First-principles data

crystal, space group, case, functional, remark, result
Ge, Fd-3m, "ordered alloy with Pb on 1 of 16 Ge sites, Ge15Pb (F-43m), uncharged cell, pure shear stress on (111) along [11-2], other stresses zero", DFT (r2SCAN), -, strain normal to the shear plane at 21% shear strain 0.4 %; strain normal to the shear plane at 24.5% shear strain 0.5 %; strain normal to the shear plane at 28% shear strain 0.4 %; strain normal to the shear plane at 31.5% shear strain 0.3 %; strain normal to the shear plane at 35% shear strain 0.0 %; strain normal to the shear plane at 38.5% shear strain -0.3 %
Mo3Si, Pm-3n, "Cr3Si-type structure, in shear on (011) along [100], other stresses relaxed", DFT (r2SCAN), past the first instability in r2SCAN, strain normal to the shear plane at 28% shear strain 2.6 %; strain normal to the shear plane at 29.7% shear strain 3.1 %; strain normal to the shear plane at 31.5% shear strain 3.5 %; strain normal to the shear plane at 35% shear strain 4.7 %